When Pb substituting for Sb in Nb3Sb2Te5 in I-43m (1 in 8) is calculated with r2SCAN meta-GGA, the total spin moment per cell is 1 μ_B and the largest atomic spin magnetic moment is 0.198 μ_B.
When Ca-site Zr in monocalcium aluminate in No. 11 (on 1 of 4 sublattice sites) is calculated with TASK, the total spin moment per cell is 1.997 μ_B and the largest atomic spin magnetic moment is 1.266 μ_B.
We ran DFT-LDA on Pt substituting for Si in chalcopyrite MgSiAs2 in I-42d (1 in 16) and found that its total spin moment per cell is 0.009 μ_B and its largest atomic spin magnetic moment is 0.002 μ_B.
We ran DFT-LDA on a neutral vacant N site in AgNCO in No. 63 (32-site supercell) (remark: doubtful: the moment doesn't fit the electron count, so bands are partly filled on this k-mesh) and found that its total spin moment per cell is 0.622 μ_B and its largest atomic spin magnetic moment is 0.159 μ_B.
When a neutral S interstitial in MnGa2S2Se2 in No. 1 (35-site supercell) is calculated with vdW-DF2, the total spin moment per cell is 25 μ_B and the largest atomic spin magnetic moment is 4.238 μ_B.
We ran vdW-DF-C09 on a neutral N interstitial in IGZO in No. 160 (28-site supercell) and found that its total spin moment per cell is 1.015 μ_B and its largest atomic spin magnetic moment is 0.637 μ_B.
When N-site Se in Ba3NF3 in No. 11 (on 1 of 4 sublattice sites) is calculated with MS1, the total spin moment per cell is 0.997 μ_B and the largest atomic spin magnetic moment is 0.027 μ_B.
We ran DFT (PBEsol) on Bi substituting for Sn in Ba3HfSn2O9 in P-3m1 (25% Bi) (remark: doubtful) and found that its total spin moment per cell is 0.440 μ_B and its largest atomic spin magnetic moment is 0.072 μ_B.
When Ta-site Mg in Ta2VO6 in No. 136 (on 1 of 8 sublattice sites) is calculated with mTASK (remark: not the ground state), the total spin moment per cell is 9 μ_B and the largest atomic spin magnetic moment is 2.339 μ_B.
We ran HSE06 hybrid DFT on Se-site Sb (site 4 of 5) in Sn4Ge4S3Se5 in No. 6 (on 1 of 10 sublattice sites) (remark: doubtful) and found that its total spin moment per cell is 0.250 μ_B and its largest atomic spin magnetic moment is 0.052 μ_B.
When As-site Te (next to 3 Al and 1 In) in In2Al2AsSb3 in No. 8 (on 1 of 6 sublattice sites) is calculated with DFT-LDA (remark: doubtful), the total spin moment per cell is 0.086 μ_B and the largest atomic spin magnetic moment is 0.003 μ_B.
We ran r²SCAN-L on Ge-site Se in orthorhombic copper germanate (dopant: Se, 25%) (remark: not the ground state) and found that its total spin moment per cell is 4 μ_B and its largest atomic spin magnetic moment is 0.666 μ_B.
When O-site Br in α-cristobalite germanium dioxide (on 1 of 16 sublattice sites) is calculated with DFT-LDA, the total spin moment per cell is 1 μ_B and the largest atomic spin magnetic moment is 0.574 μ_B.
We ran DFT (PBEsol) on Ba substituting for La in La2Sn2O7 in Fd-3m (1 in 8) (remark: doubtful: the moment doesn't fit the electron count, so bands are partly filled on this k-mesh) and found that its total spin moment per cell is 0.661 μ_B and its largest atomic spin magnetic moment is 0.054 μ_B.
When a neutral vacant I site in γ-H4NI (48-site supercell) is calculated with DFT-LDA, the total spin moment per cell is 0.926 μ_B and the largest atomic spin magnetic moment is 0.125 μ_B.
When a neutral vacant H site in LiH3N3C3O3Cl in No. 160 (28-site supercell) is calculated with r²SCAN-L, the total spin moment per cell is 1 μ_B and the largest atomic spin magnetic moment is 0.415 μ_B.
We ran r²SCAN-L on O-site As in lanthanum yttrium oxide in No. 187 (on 1 of 18 sublattice sites) and found that its total spin moment per cell is 1 μ_B and its largest atomic spin magnetic moment is 0.341 μ_B.
When Bi-site Ta (next to 3 Bi) in sulphotsumoite (Bi3Te2S) (on 1 of 18 sublattice sites) is calculated with rVV10 (remark: doubtful), the total spin moment per cell is 0.410 μ_B and the largest atomic spin magnetic moment is 0.144 μ_B.
We ran r²SCAN+D3(BJ)-ATM on Sb-site Sn (site 3 of 3) in In2Al4As3Sb3 in No. 156 (on 1 of 12 sublattice sites) (remark: doubtful: the moment doesn't fit the electron count, so bands are partly filled on this k-mesh) and found that its total spin moment per cell is 0.555 μ_B and its largest atomic spin magnetic moment is 0.089 μ_B.
When a neutral vacant In site (site 2 of 2) in Sc4In2AlN7 in No. 8 (42-site supercell) is calculated with rev-vdW-DF2 (remark: doubtful: the moment doesn't fit the electron count, so bands are partly filled on this k-mesh), the total spin moment per cell is 1.835 μ_B and the largest atomic spin magnetic moment is 0.259 μ_B.
When a neutral F vacancy in CsVF3 in Pm-3m (40-atom cell) is calculated with r²SCAN+D3(BJ), the total spin moment per cell is 1 μ_B and the largest atomic spin magnetic moment is 2.598 μ_B.
When O-site C (5-fold site) in orthorhombic yttrium orthoaluminate (on 1 of 24 sublattice sites) is calculated with vdW-DF-cx, the total spin moment per cell is 2 μ_B and the largest atomic spin magnetic moment is 0.722 μ_B.
When a neutral vacant Mg site (site 2 of 3) in Mg3CdZn2S6 in No. 8 (36-site supercell) is calculated with r²SCAN+D3(BJ)-ATM, the total spin moment per cell is 2 μ_B and the largest atomic spin magnetic moment is 0.289 μ_B.
We ran rVV10 on Fe-site Sn (site 1 of 2) in ferric chloride in No. 1 (on 1 of 8 sublattice sites) and found that its total spin moment per cell is 4 μ_B and its largest atomic spin magnetic moment is 3.573 μ_B.
When a neutral vacant Al site (site 5 of 6) in alumina in No. 6 (30-site supercell) is calculated with LAK, the total spin moment per cell is 3 μ_B and the largest atomic spin magnetic moment is 0.663 μ_B.
When a neutral vacant Cr site (site 3 of 3) in CrHfCN in No. 156 (48-site supercell) is calculated with N12-SX, the total spin moment per cell is 28 μ_B and the largest atomic spin magnetic moment is 2.675 μ_B.
When Ta substituting for Mo (site 1 of 2) in SrMoN3 in P1 (1 in 6) is calculated with r2SCAN meta-GGA, the total spin moment per cell is 1 μ_B and the largest atomic spin magnetic moment is 0.216 μ_B.
When Mn-site Au in Sc2MnS4 in No. 12 (on 1 of 4 sublattice sites) is calculated with r²SCAN+rVV10, the total spin moment per cell is 4.026 μ_B and the largest atomic spin magnetic moment is 4.400 μ_B.
When Ga-site Pb (site 3 of 8) in Ga8Te4Se3S in No. 1 (on 1 of 16 sublattice sites) is calculated with DFT-LDA (remark: doubtful: the moment doesn't fit the electron count, so bands are partly filled on this k-mesh), the total spin moment per cell is 0.556 μ_B and the largest atomic spin magnetic moment is 0.146 μ_B.
We ran DFT (PBEsol) on a neutral vacant Br site in Cs2PtCl2Br2 in No. 25 (28-site supercell) and found that its total spin moment per cell is 1 μ_B and its largest atomic spin magnetic moment is 0.490 μ_B.
When Ge-site Mo in Ge2As2Te5 in No. 164 (on 1 of 8 sublattice sites) is calculated with DFT (PBEsol) (remark: doubtful: the moment doesn't fit the electron count, so bands are partly filled on this k-mesh), the total spin moment per cell is 3.086 μ_B and the largest atomic spin magnetic moment is 2.667 μ_B.
When a neutral vacant Ga site (next to 1 In and 3 Te) in a sheet of In2GaTeSe2 (36-site supercell) is calculated with r2SCAN meta-GGA, the total spin moment per cell is 1 μ_B and the largest atomic spin magnetic moment is 0.290 μ_B.